Compound; Space group; Functional; Remark; Energy of mixing from NbC and TaC in the P-6m2 structure [meV/atom]
Ta2NbC3; R32, No. 155; GGA-PBE; doubtful: it includes the strain energy of another functional's geometry; -0.867